Task: estimate the LDA result for Cl substituting for O (next to 1 Nb) in ZrNbO4F (P2221) (1 in 16) (remark: doubtful).
Answer: cell spin magnetic moment 0.178 μ_B and maximum local spin moment 0.058 μ_B

Q: What does r2SCAN+rVV10 give for the Sb_Te defect (site 1 of 2) in Pb8Se5Te3 (C2/m) (1-in-9 replacement)?
A: The theoretical max. energy gap near E_F is 0.546 eV and the theoretical occupied-unoccupied gap is 0.000 eV.

Q: What does HISS give for a (11-20)-oriented film of Ga2Ir2MgSc (thickness ≈ 9 Å, In substituted for the outermost Ga)?
A: The theoretical bandgap is 0.0 eV.

Q: What does LDA give for the As_Al defect (site 3 of 3) in Al6Fe (Cmcm) (1-in-24 replacement)?
A: The density of electronic states g(E) within roughly 0.4 eV on either side of the Fermi level is 0.393 states/eV per atom.

Q: What does mBEEF give for AuK5P2 (R-3m) (remark: doubtful: it includes the strain energy of another functional's geometry)?
A: The formation energy per atom is -0.5 eV atom⁻¹.

Task: estimate the GGA-PBEsol result for the Ru_Sn defect in SnTa3 (Pm-3n) (1-in-8 replacement).
Answer: substitution energy E_sub -0.3 eV

Task: estimate the LDA result for Ag3Al2CuNi2 (Pmm2).
Answer: theoretical bandgap 0.0 eV

Q: What does LAK give for the Ge_C defect (next to 1 Si and 3 Ti) in C4MoSiTi2 (P3m1) (1-in-16 replacement)?
A: The density of electronic states g(E) within roughly 0.4 eV on either side of the Fermi level is 0.324 states/eV per atom.

Task: estimate the OFR2 result for the neutral V_Zr defect in Sc3Zr (C2/m) (cell size N_atoms = 32).
Answer: density of electronic states g(E) within roughly 0.4 eV on either side of the Fermi level 1.578 states/eV per atom

Task: estimate the rev-vdW-DF2 result for a neutral Ba interstitial in NaBa2Ta3O9 (P-3m1) (30-atom cell).
Answer: density of electronic states g(E) within roughly 0.4 eV on either side of the Fermi level 0.219 states/eV per atom

Task: estimate the PBEsol+DMFT result for the (11-20) face of AlCu2FeO4 (P-3m1) (film thickness 4.2 Å).
Answer: theoretical bandgap 2.0 eV

Task: estimate the HSE06 result for the (11-20) face of AlPtSr2 (R3m) (film thickness 10.8 Å).
Answer: theoretical bandgap 0.0 eV

Task: estimate the HISS result for the (110) face of AgAuPdSn (F-43m) (film thickness 9.2 Å).
Answer: theoretical bandgap 0.0 eV

Task: estimate the PET-OMat-S (machine-learned potential) result for O3SrW (Imma).
Answer: ω_max(Γ) of the simulation cell 675.1 cm-1

Task: estimate the BEEF-vdW result for the Zn_Ni defect (next to 8 Ni and 4 V) in Ni5V4 (I4/mmm) (1-in-15 replacement) (remark: doubtful: it includes the strain energy of another functional's geometry).
Answer: substitution energy E_sub 0.2 eV

Q: What does GGA-PBEsol give for the neutral Mn_Sn defect (6-fold site) in CuMn3S8Sn2 (R3m) (cell size N_atoms = 28)?
A: The average outward relaxation of the first-neighbor shell around the defect is -0.290 Å and the maximum host-atom displacement is 0.848 Å.